* Ta3Ti3WIr5 (Cmm2, no. 35), periodic 1/1 multilayer: SevenNet-0 (machine-learned potential) (remark: doubtful: it relaxed to a cell whose proportions differ from the given one's by over 8%) elastic Debye temperature 209.9 K
* Li2Lu2Pd2SiGe (P3m1, no. 156), periodic 3/3 multilayer: DFT (PBEsol) elastic Debye temperature 307.3 K
* Ru4SiGe (P2_1/c, no. 14), periodic 2/2 multilayer: DFT (PBEsol) elastic Debye temperature 451.3 K
* Cu2AlGaO4 (P-3m1, no. 164), periodic 1/1 multilayer: MACE-MPA-0 (machine-learned potential) elastic Debye temperature 514.1 K
* Cu6SiGe (Pmm2, no. 25), periodic 1/1 multilayer: PET-MAD-S 1.6 (machine-learned potential) elastic Debye temperature 375.1 K
* Ti2ZnO (Cmcm, no. 63): SevenNet-0 (machine-learned potential) elastic Debye temperature 438.8 K
* AgCuAl2Se2Te2 (C2): PET-OMat-S+D3(BJ) (machine-learned potential) elastic Debye temperature 218.1 K
* ZrSnS2Te2 (Cc): SevenNet-l3i5 (machine-learned potential) (remark: doubtful: it relaxed to a cell whose proportions differ from the given one's by over 8%) elastic Debye temperature 118.8 K